First-principles data

With r²SCAN, we obtain for a Mn5Si3-type Zr5Si3(0001) slab (space group P63/mcm) (Zr3Si3 termination above 2 Zr and, on the other side, 2 Zr termination above Zr3Si3) a mean surface energy γ of 1.88 J/m2 and an average tensile surface stress (τ_11 + τ_22)/2 of 1.8 N/m.

With r²SCAN, we obtain for a Sn2Zn3O7(110) slab (space group Cmc21) (O termination above Zn) a surface energy per unit area of 1.51 J/m2.

Calculations on Ge on Zr's site next to Mg on Zr's site in monoclinic ZrO2 (space group P21/c) with PBE0 (remark: the host may rearrange around Ge_Zr–Mg_Zr(0)) yield a charge-state transition level (0/2-) referenced to the VBM of 1.98 eV.

With r²SCAN, we obtain for Co and Si on each other's sites in B20 CoSi (space group P213) (charge: 0) a ΔE for site exchange of a nearby atom pair of 3.75 eV.

Calculations on the (111) surface of sulvanite Cu3NbSe4 (space group P-43m) (ending in Nb over 4 Se and, on the other side, ending in 3 Cu over 4 Se) with r²SCAN yield a mean surface energy γ of 0.65 J/m2 and an average tensile surface stress (τ_11 + τ_22)/2 of 0.3 N/m.

With DD-RSH-CAM, we obtain for silicon on the boron site in calcite-type indium orthoborate a charge-state transition level (1+/0) referenced to the VBM of 5.68 eV, a charge-state transition level (1+/0) under the CBM of 0.71 eV, a charge-state transition level (0/1-) referenced to the VBM of 6.20 eV and a charge-state transition level (0/1-) under the CBM of 0.20 eV.

With r2SCAN+rVV10, we obtain for AlYTe3 (space group Ama2) an E_exfol of 9.7 meV/Å^2, an E_exf per atom of 29 meV/atom, an interlayer binding energy for an energetically more favourable stacking of 14.4 meV/Å^2 and an ionization potential of the 2D sheet of 5.70 eV.

Calculations on a pyrite-type copper ditelluride(210) slab (a half layer of Cu termination above 2 Te) with r²SCAN yield a surface energy per unit area of 0.33 J/m2.

Calculations on SrTe2F10 (space group C2/c) with r2SCAN+rVV10 yield an E_vac − E_CBM (monolayer) of 1.83 eV, a monolayer thickness t (top to bottom atomic plane) of 6.50 Å, a bulk layer spacing d of 7.91 Å and a d_min (interlayer, atom to atom) of 2.82 Å.

Calculations on fluorine on the oxygen site in ordered In1.5Ga0.5O3 (space group R-3) (site 18f at 0.02 0.2 0.4, in the growth that favours it most) with r2SCAN with HSE06 band edges yield a formation energy with the Fermi level at midgap of -1.47 eV.

With r²SCAN, we obtain for the (10-1) surface of Zr2NiP (space group P21/m) (ending in NiP over 2 Zr) a workfunction of 4.09 eV.

Calculations on a Ga4Ti5(10-11) slab (space group P63/mcm) (Ga termination above Ti and TiGa) with r²SCAN yield a workfunction of 4.05 eV.